vdW-DF3-opt1 gives krypton (Kr) (Fm-3m) a Poisson's ratio (Hill average) of 0.264.
DFT-PBEsol gives germanium diphosphide (GeP2) (Pa-3) a Poisson's ratio (Hill average) of 0.255, a longitudinal speed of sound in a polycrystal of 6.059 km/s, a transverse speed of sound in a polycrystal of 3.475 km/s and an elastic Debye temperature of 443.4 K.
DFT (r2SCAN) predicts that SnGeO4 (I-4) (remark: doubtful: two programs disagree under PBEsol) has a Poisson's ratio (Hill average) of 0.271.
DFT-PBEsol predicts that CaLa2O4 (Fd-3m) has a Poisson's ratio (Hill average) of 0.335, a longitudinal speed of sound in a polycrystal of 5.396 km/s, a transverse speed of sound in a polycrystal of 2.686 km/s and an elastic Debye temperature of 341.0 K.